DFT results

wurtzite GaN [P63mc], B on Ga's site next to Mn on Ga's site, charge -1, C1 symmetry, local vibrational mode: the 3rd highest of 7, mostly of atoms other than the defect's B, in a phonon gap
functional: r2SCAN
fraction of the mode's kinetic energy on one N atom 1.58 Å from the defect B atom: 0.23
kinetic energy fraction of the mode localized on a N atom near the defect: 0.18
fraction of the mode's kinetic energy on one N atom 1.66 Å from the defect B atom: 0.15
fraction of the mode's kinetic energy on one N atom 1.69 Å from the defect B atom: 0.12
fraction of the mode's kinetic energy on one N atom 1.71 Å from the defect B atom: 0.08
kinetic energy fraction of the mode localized on a Mn atom near the defect: 0.03

CaF2 [Fm-3m], O on F's site next to a vacancy of F, charge -1, C2v symmetry, local vibrational mode: the highest of 3
functional: r2SCAN
mode kinetic energy fraction on the defect O: 0.71
greater of the fractional contributions to the mode kinetic energy from the 2 Ca neighbours 2.21 Å away from the O of the defect: 0.04
squared amplitude of the normalised mass-weighted eigenvector on a Ca atom 2.21 Å from the defect O, smaller of 2 such values: 0.04
angle between ⟨110⟩ and the displacement of the defect O atom: 1 degrees

bixbyite indium sesquioxide, zirconium-on-indium substitution paired with an oxygen interstitial, charge -1, C1 symmetry, local vibrational mode: the 4th highest of 5, mostly of atoms other than the defect's O
functional: r2SCAN
remark: may lie within the host's longitudinal optical band
squared amplitude of the normalized mass-weighted eigenvector on one O atom at a distance of 2.66 Å from the defect O: 0.04
squared amplitude of the normalized mass-weighted eigenvector on one O atom at a distance of 2.54 Å from the defect O: 0.04

cubic Y2O3 [Ia-3], Al on Y's site next to Al on Y's site, charge 0, C1 symmetry, local vibrational mode: the 3rd highest of 3, mostly of atoms other than the defect's Al and Al
functional: r2SCAN
remark: the structure may be metastable in r2SCAN; may lie within the host's longitudinal optical band
KE(O)/KE(mode) for O at 1.85 Å from defect Al (higher ratio of 2 such atoms): 0.32
fraction of the mode's kinetic energy on one O atom 1.86 Å from the defect Al atom: 0.18
fraction of the mode's kinetic energy on one O atom 1.82 Å from the defect Al atom: 0.06
fraction of the mode's kinetic energy on the defect Al atom that is farther from its nearest O: 0.05
fraction of the mode's kinetic energy on one O atom 2.04 Å from the defect Al atom: 0.04
kinetic energy fraction of the mode localized on an O atom near the defect: 0.04